1. Al(CH3)2Cl on Mo(110): r2SCAN+rVV10//rev-vdW-DF2 (remark: the same calculation in rev-vdW-DF2 missed its lab check on binding energies; some starts fell apart, so it may be short-lived) harmonic free energy of adsorption at 10 Pa (200 °C) -0.92 eV, harmonic free energy of adsorption at 10 Pa (300 °C) -0.64 eV, harmonic free energy of adsorption at 10 Pa (400 °C) -0.35 eV